According to r²SCAN on PBEsol geometries, a random distribution of Hf on the Si sublattice of nickel monosilicide (NiSi) (No. 62) (Si-site fraction 24%, overall site fraction 12.0/100) (remark: the lattice partly rebuilt itself on relaxing; a cell changed shape, which a film might not allow; not fully relaxed) has a rough share of the projected density of states at the Fermi level (on Ni) of 73 %, a rough share of the projected density of states at the Fermi level (on Si) of 10 % and a rough share of the projected density of states at the Fermi level (on Hf) of 17 %.

According to HSE06, a Hf atom occupying a Zn lattice site (Hf_Zn) in MgZn7Se8 (No. 216) (atomically ordered alloy, substitution at the 4b Wyckoff site, 4 neighbouring Se atoms, average site–Se distance 2.47 Å) (remark: a lower state may be missing; spin-orbit coupling matters here, and is left out; less sure for a partly filled d or f shell; the host's gap may be too narrow) has a transition level above valence band (+2/+1) of 1.71 eV and a transition level below conduction band (+2/+1) of 0.79 eV.

According to ωB97X-D3(BJ), the reactant complex of the gas-phase protolysis Rh(EtCp)(CO)2 + HCOOH → Rh(HCOO)(CO)2 + EtCpH (singlet; EtCpH: 1-ethylcyclopentadiene) has a H-C distance (bond that the reaction forms) of 2.82 Å and a H-C Mayer bond order (bond that the reaction forms) of 0.00.

According to RPBE//rev-vdW-DF2, the reaction Al(acac)Cl* → AlCl* + acac* on Al/Cu-terminated θ-CuAl2(101) (acac: acetylacetonate) (remark: DFT didn't follow the whole path) has an activation barrier from the adsorbed reactant of 0.67 eV.

At the r²SCAN + T-matrix and Boltzmann transport level, a substitutional Rh atom (Rh_Si) in c-elemental silicon (q = -1, defect density 1×10²⁰ cm⁻³, without phonon-carrier scattering) (remark: this method missed its lab check on dopants that give free carriers; rough, as its electronic state depends on the k-points; its structure depends on the supercell's size) shows a reduction of the lattice thermal conductivity at 300 K of 72 % and an added thermal resistivity at 300 K of 15 m K/kW.

At the harmonic transition-state theory on rev-vdW-DF2 level, the surface reaction N2O* → N2* + O* over Mo(110) in the presence of 2.3 adsorbed acac groups per nm² (1.75 nm² cell, acac: acetylacetonate) (remark: this method missed its lab check on clean surfaces' barriers; the layer rearranges into a higher form than its reference, and a lower one may exist; an adsorbed state may be short-lived; it may split as it lands; the layer has a lower arrangement that the search missed) shows a log10 of the forward rate constant in s⁻¹ (200 °C) of 12.9, a log10 of the forward rate constant in s⁻¹ (300 °C) of 12.9 and a log10 of the forward rate constant in s⁻¹ (400 °C) of 13.0.

At the PBEsol level, the amorphous phase of Ta60Si15C25 (generated by melt quenching) (remark: some light atoms bonded to each other; a learned potential made the glass) shows a typical distance from Si to the nearest Si of 2.69 Å, a typical distance from Si to the nearest C of 3.07 Å, a typical distance from Si to the nearest Ta of 2.54 Å, a typical distance from C to the nearest C of 2.86 Å, a typical distance from C to the nearest Ta of 2.12 Å and a typical distance from Ta to the nearest Ta of 2.82 Å.

According to B3LYP-D4/C-PCM, the InCl2(H2O)-SbH2 InSb cluster at the second transition state of aqueous Br2 oxidation of its In-Sb bond (3 further explicit waters, etchant at 1 mol/L, multistep oxidation; at this point: In-Sb breaks) (remark: the vibrations don't confirm a saddle) has a In-Sb distance (bond to the leaving group) of 3.264 Å and a magnitude of the imaginary frequency of 23 cm-1.

According to ωB97X-D3(BJ), gaseous Si(CH3)(N(CH3)2)(NH2)2 has a dipole moment of 0.31 D.

According to RPBE on rescaled PBEsol geometries, the [1-12]-oriented step edge on the (110) face of elemental rhodium (Rh) (No. 225) (obtained from the unreconstructed stepped (7 5 -1) surface with single-layer steps and 6.5 Å terraces) (remark: the same calculation in r2SCAN+rVV10 missed its lab check) has a step formation energy per period of 235 meV and a step formation energy per length of 49.8 meV/Å.

At the transition-state theory on r²SCAN+rVV10 level, the reaction Se-Se + HCl → Se-Cl + H-Se of one molecule with one Se-Se bond in As2Se3 glass (one 2.35 Å bond taken as representative, with the attacked Se bonded to 1 Se and 1 As and the leaving Se bonded to 1 Se and 1 As at an angle of 103° to the bond) (remark: not checked against measurements; a learned potential made the glass; other bonds change too; may be several orders of magnitude too high; rough, as the saddle's unstable mode wasn't resolved; no tunnelling or back reaction) shows a log10 of the rate constant in s⁻¹ (once the molecule is beside the bond, 25 °C) of -13.7 and a log10 of the rate per bond in s⁻¹ (in equilibrium with the gas at 1 bar, 25 °C) of -18.3.

At the HSE06 level, C on La's site in hexagonal La2O3 (P-3m1) (net spin 0 μB at charge +1 and 1 μB at charge 0) (remark: one charge is never the lowest (negative U); such values missed their lab check) shows a relaxation energy (charge +1, from the geometry of charge 0) of 1.10 eV, a Huang Rhys factor (charge +1, from the geometry of charge 0) of 38, an effective phonon energy (charge +1, along the +1/0 configuration coordinate) of 24 meV and an effective phonon energy (charge 0, along the +1/0 configuration coordinate) of 24 meV.

According to HSE06, Cl on O's site next to Nb on Zr's site in monoclinic ZrO2 (P21/c) (charge -1, spin 1/2, on the O site with 3 Zr at a mean 2.09 Å, about C1 symmetry, nucleus: O with 3 Zr at 2.12 to 2.18 Å and 1 Nb at 2.20 Å, 2.2 Å from the atom with the most spin) has a principal ¹⁷O hyperfine value (smallest in size) of 2.50 MHz, a principal ¹⁷O hyperfine value (middle in size) of 5.10 MHz, a principal ¹⁷O hyperfine value (largest in size) of -10.6 MHz and a core-polarization part of the isotropic ¹⁷O hyperfine coupling of 2.83 MHz.

According to PBE0-D3(BJ) on r²SCAN+rVV10 geometries, the reaction Hf-O + H2 → Hf-H + H-O of one molecule with one Hf-O bond in amorphous HfAl2O5 (at one 1.93 Å bond picked for a low transition state, with the attacked Hf bonded to 7 O, and the leaving O to 2 Hf at an angle of 150° to the bond) (remark: the same calculation in r2SCAN+rVV10 missed its lab check on reaction energies; a learned potential made the glass; the search is unsure in glasses with a metal; the attacked bond doesn't fully break) has a reaction energy (from the free gas and the empty glass, negative if favourable) of 1.00 eV.

At the r²SCAN+rVV10 level, the reaction O-Si(NMe2)3* + H2O → O-Si(NMe2)2(OH)* + HNMe2 (co-reactant's ligand exchange; following O-H* + Si(NMe2)4 → O-Si(NMe2)3* + HNMe2; the grafted Si is bonded to one O of the surface) on α-cristobalite SiO2(101) surface with 4.9 single silanol groups/nm² (1.63 nm² surface cell) shows a length of the new Si-O bond in the product of 1.64 Å and a length of the new H-O bond in the product of 0.98 Å.

At the binary-encounter-Bethe (BEB) theory on G0W0 levels//ωB97X-D3(BJ) level, gaseous As(NMe2) (name: (dimethylamido)arsenic) (remark: not checked against measurements; a ground state's spin is unsure) shows a total electron-impact ionization cross section at 8 eV of 0.132 Å², a total electron-impact ionization cross section at 10 eV of 0.734 Å², a total electron-impact ionization cross section at 12 eV of 1.59 Å², a total electron-impact ionization cross section at 15 eV of 3.02 Å², a total electron-impact ionization cross section at 20 eV of 5.83 Å² and a total electron-impact ionization cross section at 30 eV of 9.70 Å².

At the ωB97M(2) with measured sublimation enthalpies and rev-vdW-DF2's formation energy of the solid level, the reaction Ti(CH3)2Cp2(g) + 1/2 Si2Cl6(g) + 11/2 H2(g) → TiSi(s) + 6 C2H4(g) + 3 HCl(g) (remark: the same calculation in ωB97M-V missed its lab check) shows a reaction enthalpy at 298 K of 3.29 eV.

According to LAK + Boltzmann transport with a constant mean free path, La3Cd2As6 (No. 12) (relaxed using the r2SCAN functional, b the shortest axis and a the longest) (remark: not checked against measurements) has a transverse orbital magnetoresistance Δρ/ρ (averaged over three axes, with field times mean free path at 100 T nm) of 4.7 %, a transverse orbital magnetoresistance Δρ/ρ (averaged over three axes, with field times mean free path at 1000 T nm) of 120 %, a longitudinal orbital magnetoresistance Δρ/ρ (averaged over three axes, with field times mean free path at 100 T nm) of 4.2 % and a longitudinal orbital magnetoresistance Δρ/ρ (averaged over three axes, with field times mean free path at 1000 T nm) of 77 %.

At the r²SCAN-D4/SMD//B3LYP-D4 with no outer waters level, the aqueous conversion of [Te(HO2)2(OH)2(H2O)] (distorted square pyramidal, singlet, ligand bound by 2 O, protonated at O ×2) to [Te(HO2)2(OH)2] (seesaw, singlet, ligand bound by 2 O, protonated at O ×2) (balanced by liquid water; ligand, in any protonation state: peroxide) (remark: not checked against measurements) shows a standard Gibbs energy change at 25 °C of -3.7 kJ/mol.

At the r²SCAN+rVV10 level, F adsorbed on clean Nb(110), coverage 13.0 nm⁻² (surface unit cell of 0.92 nm²) shows a mean Bader charge before the modification (surface Nb bonded to 3 F of the added atoms) of -0.10 e, a mean Bader charge after the modification (surface Nb bonded to 3 F of the added atoms) of 0.65 e, a mean length of the intact back bonds to Nb before the modification (surface Nb bonded to 3 F of the added atoms) of 2.827 Å and a mean length of the intact back bonds to Nb after the modification (surface Nb bonded to 3 F of the added atoms) of 2.852 Å.

At the HSE06 on r²SCAN geometries level, an H atom (neighbours Zn at 1.74 Å (which has 4 O), In at 2.00 Å (4 O); nearest O at 2.80 and 2.85 Å) at an O vacancy holding one H (charge +1; as H on metal; the missing O was bonded to 2 In and 1 Zn; nearest metals Zn at 1.9 Å, In at 2.2 Å, In at 2.5 Å, Zn at 3.2 Å and In at 3.2 Å) in amorphous oxide of In and Zn in the atomic ratio 5:1 (remark: such values missed their lab check, which had only other elements; a learned potential made the glass) shows a quadrupole coupling C_Q of ²H of 0.042 MHz and a field-gradient asymmetry η of 0.57.

According to PBEsol ΔSCF on r²SCAN geometries, an O atom (bonded to 4 Hf at 2.15 to 2.74 Å; 2.0 Å from the defect's centre; 3.9 Å into the monoclinic HfO2(010) from the electrode's outer plane) at an O vacancy (4.4 Å into the monoclinic HfO2(010) from the electrode's outer plane) in a stack of m-HfO2(010) sandwiched by W(110) electrodes (remark: atoms' shifts narrowly missed their lab check; one small model of the interface; a lower structure may be missing; the shift's zero is unsure by a few tenths of an eV) has a core-level O 1s binding-energy shift (relative to the mean line 3 to 5.5 Å from the metal in the monoclinic HfO2(010) without the defect) of 0.32 eV, an initial-state part of the O 1s shift (relative to the mean line 3 to 5.5 Å from the metal in the monoclinic HfO2(010) without the defect) of 0.51 eV and a final-state (screening) part of the O 1s shift (relative to the mean line 3 to 5.5 Å from the metal in the monoclinic HfO2(010) without the defect) of -0.19 eV.

According to r²SCAN+rVV10, the reaction WF5* → WF4* + F* (further dissociation; following WF6 → WF5* + F*; the grafted W is bonded to four Al of the surface) on clean Al(111) (surface cell area 1.10 nm²) (remark: not checked against measurements; the starting surface has a lower form) has an activation barrier (from the start of the path) of 0.08 eV and a reverse barrier of 0.08 eV.

According to r²SCAN ΔSCF on r²SCAN+rVV10 geometries, an N atom (bonded to 2 C, and to Ge of the surface) of intact adsorbed pyridine on Si0.5Ge0.5(100)-(2×1):Cl with one Cl per dimer atom (surface coverage 0.82 nm⁻²) (remark: one random arrangement of the alloy; a bond of the surface opens; less sure, as electrons probably drifted into a level that the hole pulls down) has a core-level N 1s binding energy (from the vacuum level of the adsorbate-free surface, calibrated to one measured line) of 406.26 eV.